Calculated properties

Q: What does transition-state theory on HSE06-D3(BJ)//r²SCAN+rVV10 give for the reaction OH* + AcOH → OAc* + H2O (AcOH = acetic acid) on amorphous SiO2 with 4.1 OH/nm² (at a gas pressure of 10 Pa, in a 1.45 nm² simulation cell) (remark: not checked against measurements; one patch of a glass that a learned potential made; the slab has a lower form)?
A: The Arrhenius activation energy for desorption of the gaseous product at 250 °C is 0.45 eV and the log10 of the desorption rate constant of the gaseous product in s⁻¹ at 250 °C is 11.2.

Q: What does transition-state theory on optB88-vdW//r²SCAN+rVV10 give for the reaction C4H4N* + H2O → pyrrole + OH* at a full inhibitor layer of pyrrole (bound by pyrrole + OH* → C4H4N* + H2O; 3.3 per nm²) on amorphous HfO2 with 6.7 OH per nm² (1.19 nm² cell, gas at 10 Pa) (remark: r2SCAN+rVV10 missed its lab check on layers' densities and losses; one patch of a glass that a learned potential made)?
A: The Arrhenius activation energy for desorption of the gaseous product at 250 °C is 0.87 eV and the log10 of the desorption rate constant of the gaseous product in s⁻¹ at 250 °C is 8.3.

Task: estimate the transition-state theory on r²SCAN+rVV10 result for the reaction N-H* + Ru(EtCp)2 → N-Ru(EtCp)* + EtCpH (Ru(EtCp)2 = bis(ethylcyclopentadienyl)ruthenium) at a full inhibitor layer of acetic acid (bound by AcOH + NH2* → C2H3O2* + NH3; 4.3 per nm²) on a-Si3N4 surface bearing 4.3 NH2 groups and 4.3 NH groups per nm² (at a gas pressure of 10 Pa, in a 1.16 nm² simulation cell) (remark: not checked against measurements; its edge-sharing tetrahedra may be unusually reactive; one patch of a glass that a learned potential made; the slab has a lower form; with estimated vibrations).
Answer: Arrhenius activation energy for desorption of the gaseous product at 250 °C 0.66 eV, log10 of the prefactor of desorption of the gaseous product in s⁻¹ at 250 °C 18.4 and log10 of the desorption rate constant of the gaseous product in s⁻¹ at 250 °C 12.0

Q: What does transition-state theory on r²SCAN+rVV10 give for the reaction [C6H5S]* + MoO2Cl2 → Cl* + [C6H5S]MoO2Cl at a full inhibitor layer of benzenethiol (bound by PhSH + OH* → C6H5S* + H2O; 2.7 per nm²) on amorphous Al2O3 with 7.2 OH/nm² (at a gas pressure of 10 Pa, in a 1.11 nm² simulation cell) (remark: not checked against measurements; one patch of a glass that a learned potential made; the slab has a lower form; with estimated vibrations)?
A: The Arrhenius activation energy for desorption of the gaseous product at 400 °C is 1.07 eV, the log10 of the prefactor of desorption of the gaseous product in s⁻¹ at 400 °C is 18.3 and the log10 of the desorption rate constant of the gaseous product in s⁻¹ at 400 °C is 10.3.

Q: What does transition-state theory on r²SCAN+rVV10 give for the reaction O-H* + HfCl4 → O-HfCl3* + HCl at a full inhibitor layer of trimethoxy(propyl)silane (bound by Si(nPr)(OMe)3 + H* → SiC5H13O2* + CH4O; 2.3 per nm²), less one molecule per cell, on hydroxylated m-ZrO2(-111) surface (4.5 bridging OH/nm²) (at a gas pressure of 10 Pa, in a 1.33 nm² simulation cell) (remark: not checked against measurements; with estimated vibrations)?
A: The Arrhenius activation energy for desorption of the gaseous product at 250 °C is 0.39 eV, the log10 of the prefactor of desorption of the gaseous product in s⁻¹ at 250 °C is 15.2 and the log10 of the desorption rate constant of the gaseous product in s⁻¹ at 250 °C is 11.4.

Q: What does transition-state theory on r²SCAN+rVV10 give for the reaction C6H9* + H2 → hexyne + H* at a full inhibitor layer of 3-hexyne (bound by hexyne → C6H9* + ½ H2; 3.2 per nm²) on bare ruthenium(0001) (at a gas pressure of 10 Pa, in a 1.57 nm² simulation cell) (remark: this method missed its lab check on layers' densities and losses)?
A: The Arrhenius activation energy for desorption of the gaseous product at 250 °C is 2.72 eV, the log10 of the prefactor of desorption of the gaseous product in s⁻¹ at 250 °C is 19.7 and the log10 of the desorption rate constant of the gaseous product in s⁻¹ at 250 °C is -6.5.